DFT results

the reaction AlClF2* → AlClF* + F* on Al-terminated Al3Ti(110) by r2SCAN+rVV10//rev-vdW-DF2 (remark: the same calculation in rev-vdW-DF2 missed its lab check) => forward activation barrier from the adsorbed reactant 0.75 eV, apparent activation barrier, referenced to the gas-phase reactant -1.66 eV
AlN (wurtzite), Zn content 8.33% and Ti content 8.33% of cation sites, (0001) film at 0% biaxial strain, one quasi-random Al40Zn4Ti4N48 cell by LDA (remark: not checked against measurements) => unit-cell edge length a 3.119 angstrom, lattice parameter c 4.951 angstrom
gaseous Si2I6, from the crystal with space group Pnma, 4 formula units per primitive cell by rev-vdW-DF2 => permanent dipole moment 0.00 D, lowest harmonic vibrational frequency 16 cm-1, d_avg(Si–I) 2.456 angstrom, mean Si-Si bond length 2.355 Å
gaseous Mo(CO)5(PF3)⁻, doublet, anion of: pentacarbonyl(trifluorophosphine)molybdenum by ωB97X-D3(BJ) => net atomic charge of molybdenum in the Hirshfeld scheme 0.13 e, lowest CO ligand charge (Hirshfeld) -0.21 e, highest net charge on an individual carbonyl ligand from Hirshfeld population analysis -0.17 e, Hirshfeld partial charge on PF₃ -0.24 e, Hirshfeld spin population ρ_spin(Mo) 0.15, minimum Hirshfeld spin population on a single CO ligand 0.00
amorphous SiO2 surface bearing 4.1 OH groups per nm², bis(2,4-dimethylpentadienyl)ruthenium adsorbed on a full inhibitor layer of acetic acid (bound by AcOH + OH* → C2H3O2* + H2O; 3.4 per nm²), less one molecule per cell,, 1.45 nm² cell, gas at 10 Pa by transition-state theory on rev-vdW-DF2//r2SCAN+rVV10 (remark: not checked against measurements; one patch of a glass that a learned potential made; the slab has a lower form; with estimated vibrations) => log10 of the equilibrium site occupancy (fraction of sites) by the intact molecule at 250 °C, neglecting reactions -9.0
the gas-phase reaction Be(NEtMe)2 → Be(NHMe)(NEtMe) + C2H4 by transition-state theory on CCSD(T)//PBE0-D3(BJ) (remark: not checked against measurements) => log10(k∞/s⁻¹) at 200 °C -19.0, log10(k∞/s⁻¹) at 300 °C -13.2, log10(k∞/s⁻¹) at 400 °C -9.2
dissociation of adsorbed CH3CCH3 into adsorbed CH3CCH2 and H on W(110) by rev-vdW-DF2 => C–H distance in the transition state, breaking bond 1.36 angstrom, abs(ν_imag) at the TS, rigid slab 590 cm-1, q_Bader(ads) at the TS -0.90 e, ΔE_ZPE‡ for the forward reaction -0.08 eV
amorphous Ta2O5 surface bearing 4.7 OH groups per nm², reaction Hacac → acac* + H* (by O-H scission; Hacac = acetylacetone (enol)), 1.27 nm² cell, gas at 10 Pa by transition-state theory on rev-vdW-DF2//r2SCAN+rVV10 (remark: this method missed its lab check on sticking probabilities; one patch of a glass that a learned potential made; the product can fall back, so it assumes a further step that takes 1 s; the product is barely a minimum; the slab has a lower form; with estimated vibrations) => log10 of the net turnover frequency in s⁻¹ at 150 °C, neglecting competing reactions -3.8, log10 of the net turnover frequency in s⁻¹ at 250 °C, neglecting competing reactions -6.0, log10 of the net turnover frequency in s⁻¹ at 350 °C, neglecting competing reactions -7.5, log10 of the net turnover frequency in s⁻¹ at 450 °C, neglecting competing reactions -8.5
amorphous indium gallium zinc oxide with an atomic ratio of In:Ga:Zn = 2:1:1, O atom (neighbours In at 2.05 Å (which has 4 O), Zn at 2.10 Å (5 O), In at 2.24 Å (6 O), In at 2.29 Å (6 O)), defect-free, quenched sample 3, 1 eV broadening, energy scale calibrated to ZnO's measured peak by LAK with a full core hole on r2SCAN geometries (remark: such values missed their lab check; a learned potential made the glass) => O K-edge absorption onset at a cross section of 0.25 Mb 531.24 eV, intensity-weighted mean energy of the O K-edge absorption (528–548 eV) 538.16 eV, energy of the 1st of 3 peaks in the oxygen K-edge X-ray absorption spectrum 532.9 eV, O K-edge NEXAFS peak energy (2nd peak out of 3) 538.0 eV, hν at O K-edge XAS peak 3 of 3 539.5 eV
bare wurtzite ZnO(10-10) surface, Cl atom (bonded to 2 Zn of the surface) of the adsorbed product of the step MoO2Cl* → MoO2* + Cl* (earlier: MoO2Cl2 dissociates at its bond to Cl), coverage 0.75 per nm² by r2SCAN ΔSCF on r2SCAN+rVV10 geometries (remark: not checked against measurements; the product may have lower forms) => Cl 2p3/2 binding energy shift relative to Cl bonded to Mo in gas-phase MoO2Cl2 -2.85 eV, initial-state Cl 2p3/2 chemical shift referenced to Mo-bonded Cl in the free MoO2Cl2 molecule -1.54 eV, core-hole screening part of the Cl 2p3/2 CLS relative to Cl bonded to Mo in an isolated MoO2Cl2 molecule -1.31 eV
gas-phase reaction GeH2(NHMe2) → GeH2 + HNMe2 by ωB97M-V//PBE0-D3(BJ) (remark: not checked against measurements) => BDE_298 116.3 kJ/mol, reaction Gibbs free energy at 298 K and 1 bar 70 kJ/mol, reaction Gibbs free energy at 500 K and 1 bar 39 kJ/mol, reaction Gibbs free energy at 700 K and 1 bar 9 kJ/mol
amorphous indium gallium zinc oxide with an atomic ratio of In:Ga:Zn = 2:3:1, O atom (bonded to 2 In and 1 Ga; 2.86 Å from the defect) at interstitial H (charge +1; as a hydroxyl; nearest metals Ga at 2.6 Å, In at 2.6 Å, Ga at 2.7 Å, In at 2.8 Å and In at 3.0 Å) by r2SCAN (remark: not checked against measurements; a learned potential made the glass; without the cell's charged background, about 0.2 eV higher per unit of positive charge; with the core hole its sign may differ) => O 1s BE shift (initial state only) vs. mean O BE of the defect-free film 0.00 eV, initial-state ΔBE(O 1s) vs. the same atom without the defect 0.23 eV
dissociation of cyclo[CH(SiI3)CHCHCHCH]* into cyclo[CH(SiI2)CHCHCHCH]* and I* on the Si-terminated PtSi(011) surface (axes b < a < c) by optB88-vdW//rev-vdW-DF2 (remark: not checked against measurements) => ΔE_rxn (species adsorbed separately) -1.14 eV
isolated slab with 4 metal-atom layers built from bulk ferroelectric Pca21 Hf0.5Zr0.5O2 in the (111) orientation, polar axis c, Hf and Zr in alternate planes, bare by one-shot HSE06 on r2SCAN+rVV10 orbitals and geometries (remark: not checked against measurements; includes the effect of the field from its faces' net charge) => slab energy in excess of the bulk crystal divided by the total area of both surfaces 1.269 J m⁻², energy above the bulk monoclinic (P21/c) polymorph 515.5 meV per cation
isolated slab with 8 metal-atom layers built from bulk ferroelectric Pca21 HfO2 in the (110) orientation, polar axis c, with 1 × (O replaced by NH) on each face per 36 Å² cell by one-shot HSE06 on r2SCAN+rVV10 orbitals and geometries (remark: this method missed its lab check; sensitive to the arrangement of H; the k-mesh can miss a band edge) => ionization energy from the bulk VBM averaged over both surfaces 6.91 eV
TiN/AlN/TiN stack in short circuit ((0001)-oriented wurtzite film, Ti-terminated (111) electrodes), 10 cation planes thick, rock-salt TiN strained to fit the film, abrupt single-domain model by LDA on r2SCAN+rVV10 geometries (remark: the same calculation in HSE06 missed its lab check; sensitive to spin) => electron Schottky barrier height with polarization pointing away from the interface 1.92 eV, electron Schottky barrier height with polarization pointing toward the interface 2.21 eV, hole Schottky barrier height with polarization pointing away from the interface 2.41 eV, hole barrier height for polarization directed toward the interface 2.12 eV
Hf0.5Zr0.5O2 in the tetragonal P42/nmc phase with 6.25% aluminum and 3.12% tungsten substitution on the cation sublattice, stress-free, one quasi-random Zr15Hf14Al2WO64 cell by PBEsol (remark: the same calculation in r2SCAN+rVV10 missed its lab check; the tetragonal cell is distorted, and is tetragonal only on average; the cell is held, and may deform if free) => ⟨ε^S⟩, static relative permittivity 55.5, lowest principal static κ at fixed strain 20.1, middle principal static relative permittivity at fixed strain 55.1, maximum principal value of the clamped static dielectric tensor (constant strain) 91.3
the gas-phase dissociation Te(iPr)F → Te(iPr) + F by r2SCAN-D4//ωB97X-D3(BJ) (remark: not checked against measurements; a structure keeps a stray imaginary mode) => D_0 3.57 eV
non-polar orthorhombic HfO2 (space group Pbcn) doped with 18.8 cat.% Sn, stress-free, one quasi-random Hf26Sn6O64 cell by LDA (remark: not checked against measurements) => energy relative to the polar orthorhombic Pca2_1 phase 50.5 meV per formula unit
InGaZnO4 (No. 10), tungsten replacing indium adjacent to a gallium vacancy, with its cations ordered, in its lowest form at each charge by r2SCAN (remark: the supercell may bias an open shell's anisotropy; not checked against measurements) => slope of defect formation energy vs. (001) biaxial tensile strain, charge state +2, Fermi level at VBM 55 meV/%, dE^f/dε under [100] uniaxial tension, charge state +2, E_F = E_V 20 meV/%
HCO on the mixed aluminum/iridium-terminated IrAl (110) surface by rev-vdW-DF2 => smallest bond length between C of the adsorbate and Ir of the surface 1.98 angstrom, smallest bond length between C of the adsorbate and Al of the surface 2.50 angstrom, smallest bond length between O of the adsorbate and Al of the surface 1.92 angstrom, intramolecular C–H bond length of the adsorbed species 1.11 angstrom, intramolecular C–O bond length of the adsorbed species 1.28 angstrom
bimolecular gas-phase addition step SiH4 + WO2Cl2 → WH(O)(SiH3O)Cl2 by r2SCAN-D4//ωB97X-D3(BJ) (remark: not checked against measurements) => enthalpy of activation at 298 K (singlet pathway, from separated reactants) 58.3 kJ/mol
H interstitial in 1:2:1 (In:Ga:Zn) amorphous In-Ga-Zn oxide by DD-PBE0 (remark: a learned potential made the glass; not checked against measurements) => site-to-site standard deviation of the minimum single-hop proton migration barrier to another O, q = +1 0.31 eV
amorphous In-Zn oxide (In:Zn = 5:1), O atom (bonded to 3 In and 1 Zn at 2.03 to 2.21 Å), defect-free, quenched sample 2 by LAK on r2SCAN geometries (remark: such values missed their lab check; a learned potential made the glass) => ¹⁷O quadrupole coupling C_Q (eQV_zz/h) -1.65 MHz